When the sodium lithium iridium hydride Na$_2$LiIrH$_6$ (space group P$\bar{3}$m1, No. 164) is calculated with DFT-HSE06, the calculated bandgap energy is 4.58 eV.